First-principles data

a (010)-oriented Zn$_3$Hg$_2$Se$_4$Te surface in Imm2, #44 (thickness t = 8.4 Å) was studied in hybrid DFT (HSE06), where its computed band gap equals 1.28 eV.
The (100) surface of NiZn13 in C2/m (10.4 Å film) was studied in hybrid DFT (HSE06), where its computed band gap equals 0.00 eV.
Within DFT (r2SCAN), the (110) surface of BaPdP (barium palladium phosphide) in I4$_1$md, #109 (thickness t = 12.4 Å) is found to have a computed band gap of 0.00 eV.
SrPdAs in Cmcm was studied in r2SCAN+SOC, where its computed band gap equals 0.00 eV.